Task: estimate the r2SCAN+rVV10 result for Na2AgSb (sodium silver antimonide) (space group Cmcm).
Answer: √⟨u²⟩ per Cartesian component for Na at 0 K 0.078 Å, √⟨u²⟩ per Cartesian component for Ag at 0 K 0.049 Å and √⟨u²⟩ per Cartesian component for Sb at 0 K 0.042 Å

Q: What does DFT-r2SCAN give for the In(3d) photoemission peak of Ca2InN (calcium indium nitride) (space group Cmcm) (reference: indium, in space group 139)?
A: The E_B referred to the Fermi level is 443.39 eV, the core-level binding energy shift is -0.51 eV, the initial-state term of the binding energy shift ΔE_B is -0.39 eV and the core-hole screening contribution to the binding energy shift is -0.13 eV.